| formula | space group | system | method | remark | isotropic ¹⁷⁷Hf hyperfine coupling a [MHz] | axial ¹⁷⁷Hf hyperfine coupling b (A∥ = a + 2b) [MHz] |
|---|---|---|---|---|---|---|
| HZO | Pc, monoclinic | Y-Sr pair (YHf–SrHf), polar orthorhombic phase, Hf and Zr in alternate (001) planes, charge 0, spin 1/2, about C1 symmetry, nucleus: Hf with 7 O at 1.96 to 2.25 Å, 3.14 Å from the atom with the most spin | DD-PBE0 on HSE06 geometries | a lower, rearranged state exists; the isotropic part lacks core polarization | -5.32 | -0.14 |
| hafnon (hafnium orthosilicate) | - | H-La pair (H$_{i}$–La$_{Hf}$), charge -1, spin 1/2, about C1 symmetry, nucleus: Hf with 8 O at 2.10 to 2.40 Å, 4.07 Å from the atom with the most spin | r²SCAN on HSE06 geometries | this charge is never the stable one; the isotropic part lacks core polarization | 20.6 | 1.57 |
| ferroelectric orthorhombic hafnia | - | Ti-C pair (TiHf–CO), charge -1, spin 1/2, on the O site with 3 Hf at a mean 2.10 Å, about C1 symmetry, nucleus: Hf with 6 O at 2.03 to 2.29 Å and 1 C at 2.25 Å, 2.25 Å from the atom with the most spin | DD-PBE0 on HSE06 geometries | hardly checked against measurements for such a metal; this charge is never the stable one; the electron may be partly the host's own; the isotropic part lacks core polarization | -5.56 | 1.16 |